First-principles data

[ωB97X-D3(BJ)] gaseous TeF5, name: tellurium pentafluoride: min. Te-F distance (centre to ligand) = 1.824 Å, longest Te–F distance from the central atom to a ligand = 1.884 Å, smallest F–Te–F bond angle = 90 degrees, largest F–Te–F bond angle = 180 degrees